LiRhS2 [P-3m1] (+3% shear strain between [0001] and [1-100]) was studied in PBEsol, where its energy relative to the unstrained cell equals 1.376 meV/atom and its shear stress equals 0.952 GPa.